Formula  Case  Theory  Remark  Result
Ti at the [1-210](10-12) STGB in hcp Ru (tilt axis [1-210], boundary plane (10-12))  most stable site, one solute atom per 0.69 nm²  r2SCAN meta-GGA  -  r_min(Ti–Ru) measured from the solute 2.57 Å; Bader charge of the Ti solute 1.47 e; V_Voronoi of the Ti solute 15.1 Å^3
Ti at the coincidence interface of Ru(0001) with bcc Ta(110)  most stable site, one solute atom per 0.76 nm², matched at 6:5 surface cells, rotated by 19.5°, Ta strained by 0.2% and -1.8%  r2SCAN meta-GGA  an idealized interface, with no sites tried inside the Ta  r_min(Ti–Ru) measured from the solute 2.60 Å; Bader charge of the Ti solute 1.45 e; m_Hirshfeld of the Ti solute 0.00 μB; V_Voronoi of the Ti solute 13.8 Å^3
Ti substituting for Al at the metastable form of the coincidence interface of RuAl(110) with O-terminated α-quartz SiO2(0001)  most stable site, one solute atom per 1.26 nm², matched at 10:6 surface cells, rotated by 0°, SiO2 strained by 1.1% and -1%  r2SCAN meta-GGA  an idealized interface, with no sites tried inside the SiO2; the partner has distorted; the clean interface may be only metastable; may not be fully relaxed; the host has moments that may be an artifact; the interface was relaxed in a higher electronic state  r_min(Ti–Ru) measured from the solute 2.53 Å; r_min(Ti–Al) measured from the solute 2.91 Å; Bader charge of the Ti solute 1.46 e; m_Hirshfeld of the Ti solute 0.00 μB; V_Voronoi of the Ti solute 14.9 Å^3